Formula & Symmetry & Theory & Calculated band gap [eV] \\
\hline
Au3BiSe4 & I-42m & HSE06 & 0.00 \\